Computed values

Task: estimate the PET-OMat-S (machine-learned potential) result for the (111) surface of L12 MnNi3 in Pm-3m (8.1 Å film).
Answer: surface energy σ 2.06 J m⁻²

As measured, LaCo5 (P6/mmm) has a saturation moment per atom of 1.22 μB.
Task: estimate the DFT-PBEsol result for CaCu5-type LaCo₅.
Answer: net magnetization 1.12 μ_B/atom